At the PET-MAD-S 1.6+D3(BJ) (machine-learned potential) level, strontium tin vanadium oxide (SrSnV2O8) (No. 164) shows a lowest zone-center optical phonon frequency (negative if imaginary) of -55.01 cm^-1.
According to r²SCAN, platinum telluride (Pt3Te2) (No. 155) (+1.5% biaxial strain in the (11-20) plane) has a cell parameter along the c axis of 8.199 Å, a calculated density of 12.93 g/cm3, an average nearest-neighbour interatomic distance of 2.652 Å, a distance from tellurium to the closest atom in its first coordination shell of 2.651 Å, a longest Te–X distance (X = first-shell neighbor) of 2.739 Å and an ε_⊥ (normal to the (11-20) plane) of -1.489 %.
According to r²SCAN, the Ba-Rh-Zn compound BaRh3Zn2 (No. 191) (-2.4% biaxial strain in the (0001) plane) has a unit cell dimension a of 5.489 Å, a cell parameter along the c axis of 4.030 Å, a calculated density of 9.110 g/cm3, an average nearest-neighbour interatomic distance of 2.664 Å, a distance from barium to the closest atom in its first coordination shell of 3.169 Å and a longest Ba–X distance (X = first-shell neighbor) of 3.405 Å.
According to r²SCAN, atokite (Pd3Sn) (-1% biaxial strain in the (001) plane) has a calculated density of 11.45 g/cm3, an average nearest-neighbour interatomic distance of 2.801 Å, a distance from tin to the closest atom in its first coordination shell of 2.801 Å, a longest Sn–X distance (X = first-shell neighbor) of 2.832 Å and an ε_⊥ (normal to the (001) plane) of 1.157 %.